r²SCAN gives an O atom (bonded to 1 In, 1 Ga and 1 Zn; 2.66 Å from the defect) at an O vacancy holding one H (charge -1; as H on metal; the missing O was bonded to 2 In, 1 Ga and 1 Zn; nearest metals Zn at 1.9 Å, Ga at 2.0 Å, In at 2.6 Å, In at 2.8 Å and Ga at 3.2 Å) in amorphous InGaZnO4 of low density (5.53 g/cm³) (remark: such values missed their lab check; a learned potential made the glass; metals trap two of the electrons, and in HSE06 such forms are almost never as stable as charge +1) a quadrupole coupling C_Q of ¹⁷O of 5.79 MHz and a field-gradient asymmetry η of 0.76.

LC-ωPBE predicts that a Si dangling bond (backed by three Si, a model of the Pb1 centre) near the interface of Si(001) surface covered with SiO2 (0.6 Å into the Si from interface 2, total charge 0, reaction: Si• + H2 → Si-H + H) (remark: one path at one site in one model; the products have a lower arrangement; the same calculation in HSE06 missed its lab check) has an energy of the final state relative to the neutral dangling bond alone and H2 in the gas of 1.04 eV.